Calculated properties

Within BEEF-vdW on rev-vdW-DF2 geometries, an ordered monolayer of the phosphonic acid C11H26NO3P (R-PO(OH)2 → RPO3H* + H*, R = 11-aminoundecyl, H* on a surface anion) on adsorbate-free Cu2O(111) (3.23 molecules per nm², 1 per cell) (remark: not checked against measurements; a non-stoichiometric surface may be more stable; includes a rearrangement of the surface) is found to have an average reaction energy per adsorbate (uncoated surface and gas as reference, negative = favourable) of -2.79 eV.